- Na2MgAlF7 (Imma), neutral F vacancy (next to 2 Mg), 44-atom cell, from the pure elements: r2SCAN meta-GGA defect formation energy 7.0 eV
- hexagonal Hf3BaN4 (P6_3/mmc, hexagonal), Cl incorporated on the N sublattice (3-fold site), on 1 of 24 sublattice sites: HSE06 hybrid DFT DOS near EF (about ±0.4 eV) 0.231 states/eV per atom
- trigonal Ni2TiLaGe2 (P-3m1, trigonal), (11-20) surface plane, 8.2 Å slab: DFT (PBEsol) E_vac − EF 3.9 eV
- AlGeTe3, neutral Te vacancy in a sheet, 40-atom cell: HSEsol theoretical maximum gap around the Fermi energy 1.753 eV, theoretical energy of the lowest unoccupied state relative to the highest occupied state 1.753 eV
- TiTa2W5 (I4/mmm), neutral Ti vacancy, 32-atom cell: HSE06 hybrid DFT DOS near EF (about ±0.4 eV) 0.614 states/eV per atom
- VPt4Pd2 (C2/m), neutral Pd-on-Pt antisite (next to 4 Pd, 6 Pt and 2 V), 28-atom cell, from the pure elements: SG4 (remark: doubtful: it includes the strain energy of another functional's geometry) defect formation energy 0.1 eV
- tetragonal AuPt3La2Si4 (P-4m2, tetragonal): r²SCAN+rVV10 DOS near EF (about ±0.4 eV) 0.406 states/eV per atom
- L12 TaRh3 (Pm-3m), Cr substituting for Rh, 1 in 24: SevenNet-0 (machine-learned potential) substitution energy E_sub 0.8 eV
- Sr3GeO5 (P-43m): HSE06 hybrid DFT theoretical maximum gap around the Fermi energy 3.847 eV, theoretical energy of the lowest unoccupied state relative to the highest occupied state 3.847 eV
- tetragonal Rb2TeAt6 (I4/m, tetragonal), (101) surface plane, 20.2 Å slab: HSE06 hybrid DFT electron affinity χ 4.2 eV
- monoclinic Zr2Hf2MgSr3Sb8 (C2/m, monoclinic): DFT (PBEsol) E_f -0.7 eV atom⁻¹
- tetragonal Al3AgMn2 (P4/mmm, tetragonal), neutral Al-on-Mn antisite, 24-site supercell: mBEEF DOS near EF (about ±0.4 eV) 0.395 states/eV per atom, spin polarization near the Fermi level -12.86 %, total spin moment ms of the cell 19.97 μB, largest local spin magnetic moment μ_spin 3.089 μB
- orthorhombic Pb5Sn3Ru (Amm2, orthorhombic): r2SCAN meta-GGA theoretical density 9.994 g/cc, average distance from each atom to its closest neighbor 2.931 Å, cell length a 4.304 Å, b 13.82 Å, c-axis length 8.345 Å, mean Sn NN distance 2.979 Å
- tetragonal Al2LiSc2 (P4/mbm, tetragonal): PET-OMAD-S (machine-learned potential) elastic modulus C44 59.27 GPa, maximum phonon frequency at Γ (simulation cell) 433.4 cm^-1, Poisson's ratio (Voigt–Reuss–Hill average) 0.320, polycrystalline longitudinal sound velocity 5.755 km/s, polycrystalline shear wave velocity 2.961 km/s, ΘD (elastic) 364.9 K
- CmPd3 (Pm-3m): HSE06 hybrid DFT (remark: not the ground state) theoretical VBM–CBM gap 0.0 eV
- trigonal Ga3RuSc3Ge2 (P31m, trigonal): HSEsol DOS near EF (about ±0.4 eV) 0.182 states/eV per atom